First-principles data

ScAsO3 (R3m, #160)
functional: r²SCAN
shear modulus: 32.6 GPa
Young's modulus: 87.6 GPa
Poisson ratio: 0.34
density: 3.84 g/cm³
hydrostatic bulk modulus: 84.4 GPa
universal anisotropy index: 0.79